First-principles data

With ωB97M-V//ωB97X-D3(BJ), we obtain for the gas-phase dissociative electron attachment e⁻ + Ga(O)Me → GaO + CH3⁻ (remark: not checked against measurements) a reaction threshold energy from thermochemistry at 0 K of 2.82 eV.

With ωB97M-V/C-PCM//B3LYP-D4, we obtain for aq. HO2⁻ oxidation of SiH2F-GeH3 (Si-Ge bond, cluster model for SiGe) (3 extra explicit H2O, [etchant] = 1 M, multistep oxidation pathway) (remark: this method missed its lab check; no saddle was found, so a constrained structure stands in for it; in ωB97M-V/SMD it lies below a neighboring minimum, so is no barrier from that side) a G(TS1) − G(separated reactants) for Si–O formation at 25 °C of 17.5 kJ/mol.

Calculations on an O atom (bonded to 3 Zr at 2.09 to 2.20 Å; 3.2 Å from the defect's centre; 2.5 Å into the amorphous ZrO2 from the interface) at an O vacancy (charge +2; 0.3 Å into the amorphous Al2O3 from the interface) in a stack of a-ZrO2/a-Al2O3 stack with HSE06 (remark: one small model of the interface; includes a wider rearrangement of the stack; atoms move off their sites; the defect has rebonded away from its first site) yield a ground-state O partial charge from intrinsic atomic orbitals of -0.82 e.

With PBEsol on HSE06 geometries, we obtain for C on Al's site next to N on O's site in alpha-Al2O3 (R-3c) (charge -1, spin 1/2, about C1 symmetry, nucleus: Al with 6 O at 1.75 to 2.13 Å, 3.12 Å from the atom with the most spin) (remark: this charge is never the stable one) a spin density integrated over the atom's Voronoi cell of 0.009 electrons.

With transition-state theory on rev-vdW-DF2//r2SCAN+rVV10, we obtain for the ligand transfer F* + SOCl2 → Cl* + SOFCl, which hands Cl to a top Hf atom (originally bonded to 5 F and 3 O) on fluorinated (-111) surface of monoclinic HfO2 with 18.3 F atoms per nm² (surface unit cell of 1.31 nm²) (remark: r2SCAN+rVV10 missed its lab check on barriers; a higher saddle may lie on the way; other bonds change too; the barrier may be largely the molecule's release from another site; the products lie above the transition state; the starting site has a lower form; the surface is metastable, as it has a lower form) a log10 of the rate of passing over the activation barrier in s⁻¹ per available site, gas reactant at 1 Torr, 150 °C of -2.9, a log10 of the rate of passing over the activation barrier in s⁻¹ per available site, gas reactant at 1 Torr, 250 °C of -2.2, a log10 of the rate of passing over the activation barrier in s⁻¹ per available site, gas reactant at 1 Torr, 350 °C of -1.7, a log10 of the rate coefficient in s⁻¹ for crossing the activation barrier from the adsorbed state, 150 °C of 4.6, a log10 of the rate coefficient in s⁻¹ for crossing the activation barrier from the adsorbed state, 250 °C of 6.2 and a log10 of the rate coefficient in s⁻¹ for crossing the activation barrier from the adsorbed state, 350 °C of 7.3.

With ωB97M-V//r2SCAN+rVV10, we obtain for the reaction OH* + pyrrole → NC4H4* + H2O on methylated amorphous SiO2 (a model of SiOCH), with 2.8 Si-CH3 and 1.4 OH per nm² (1.45 nm² cell) (remark: not checked against measurements; one patch of a glass that a learned potential made; the slab may have a lower form) a reaction energy to the adsorbed products, relative to the separated reactants of -0.04 eV, an E(separated products) − E(separated reactants) of 0.32 eV and a ΔE_des (gaseous product) of 0.36 eV.

With optB88-vdW//rev-vdW-DF2, we obtain for Ru(CO)(ads) on CO-precovered Ru(0001) with a CO areal density of 7.9 × 10^14 cm⁻² (1.02 nm² surface supercell) (remark: the same calculation in rev-vdW-DF2 missed its lab check on clean surfaces; an adsorbed state may be short-lived) a formation energy taking Ru(s), CH4(g), H2O(g) and H2(g) as the reference states of 2.98 eV and an adsorption energy relative to that on the clean surface (positive = destabilized) of 0.85 eV.

With r2SCAN+rVV10, we obtain for Si(nPr)Cl3 adsorbed on bare RuO2(110) (associative (non-dissociative) adsorption at 0.85 nm⁻²) (remark: the slab's magnetism is unchecked; the slab's magnetism is probably much exaggerated; at best metastable, as a reacted form is lower in r2SCAN+rVV10) an E_def(surface) of 0.10 eV, an adsorbate strain energy (distortion/interaction analysis) of 0.15 eV, an adsorbate-slab interaction energy, excluding deformation energies of -1.80 eV and a nonlocal dispersion component of E_ads of -0.72 eV.